DFT results

compound  case  theory  remark  result
HfO2(-111) (monoclinic, hydroxylated, 2.3 terminal OH nm⁻² + 2.3 bridging OH nm⁻²)  C atom (in C13H17Hf; bonded to 3 C and Hf; one of 2 alike) of the adsorbed product of the step O-H* + Hf(MeCp)2Me(OMe) → O-Hf(MeCp)2Me* + MeOH, 0.76 nm⁻² coverage  HSE06 ΔSCF on r²SCAN+rVV10 geometries  its lab check passed, but had no case like this; the product may have lower forms  C 1s XPS binding energy referred to the vacuum level of the surface before adsorption and calibrated to a single measured peak 289.70 eV
β-Si3N4(0001) with 6.0 NH2 and 6.0 NH per nm²  C atom (in C3H9Si; bonded to 3 H and Si; one of 3 alike) of the adsorbed product of the step N-H* + SiMe3Cl → N-SiMe3* + HCl, coverage 0.67 per nm²  PBEsol ΔSCF on r²SCAN+rVV10 geometries  its lab check passed, but had no case like this; the product may have lower forms  C 1s XPS binding energy referred to the vacuum level of the surface before adsorption and calibrated to a single measured peak 288.47 eV
α-cristobalite SiO2(101) with 4.9 single silanols per nm²  C atom (in C8H19HfN2; bonded to 2 H, N and C; one of 3 alike) of the adsorbed product of the step O-Hf(NEt2)3* → O-Hf(NEt2)(NEtCHMe)* + HNEt2 (earlier: Hf(NEt2)4 binds at O-H and loses NEt2 as HNEt2), coverage 0.61 per nm²  PBEsol ΔSCF on r²SCAN+rVV10 geometries  its lab check passed, but had no case like this; the product may have lower forms  C 1s XPS binding energy referred to the vacuum level of the surface before adsorption and calibrated to a single measured peak 290.62 eV
bare Ru(0001) surface  C atom (in CH3AlCl; bonded to 3 H and Al) of reacted AlMeCl2 (split into CH3AlCl (on Ru) and Cl (on Ru)), 0.99 nm⁻² coverage  r²SCAN ΔSCF on r²SCAN+rVV10 geometries  its lab check passed, but had no case like this; other products may be lower  EB(C 1s) (EF = 0, calibrated to one experimental line) 282.95 eV